Computed values

When Mg₃Cd₃Se₂Te₄ [#156] (+1% biaxial strain in (0001), no Poisson relaxation) is calculated with r²SCAN, the ΔE vs. the undeformed cell is 1.890 meV per atom and the mean in-plane stress σ∥ (positive = tensile) is 0.924 GPa. We ran PET-OMAD-S+D3(BJ) (machine-learned potential) on delafossite YCuO2 [R-3m] and found that its atomic volume is 14.8 Å^3/atom.